Calculated properties

* LiBa₂ZnFeN₃ (space group Cc, no. 9): DFT (r2SCAN) theoretical least direct gap 0.80 eV, theoretical band gap with spin-orbit coupling 0.72 eV